free-standing (010) slab of polar orthorhombic (Pca21) ZrO2 with 6 cation layers, bulk P along [001], NH-substituted surfaces (1 O replaced per 27 Å² on each) by r2SCAN on r2SCAN+rVV10 geometries (remark: not checked against measurements; the bare film is only metastable) -> ΔE per O → NH substitution vs. the bare slab (NH3 in, H2O out, negative if favorable) 1.222 eV
freestanding Hf0.5Zr0.5O2 membrane with (010) faces and 6 cation layers, derived from the centrosymmetric Pbcn polymorph, indexing cell: 4.9 × 5.7 × 5.2 Å, cation order: alternating Hf/Zr planes, H2O coverage: 2 per 26 Å² cell on each face by r2SCAN+rVV10 (remark: this method missed its lab check; the bare film is only metastable; it may have no barrier to the lower form; only metastable) -> total-energy change on adsorption per H2O added to the pristine slab (negative if stabilizing) -1.366 eV
unsupported 5-cation-layer HfO2 (101) slab cleaved from the tetragonal P42/nmc phase, orientation given for a 3.6 × 3.6 × 5.2 Å bulk cell, each surface carrying 6 adsorbed H2O per 45 Å² by PBEsol on r2SCAN+rVV10 geometries (remark: the same calculation in r2SCAN+rVV10 missed its lab check; the bare film is only metastable) -> total-energy change on adsorption per H2O added to the pristine slab (negative if stabilizing) -1.005 eV